Computed values

HSE06 predicts that Cs3S3Ti [P-1] has a calculated minimum direct energy gap of 1.36 eV and a calculated band gap including spin-orbit coupling of 1.29 eV.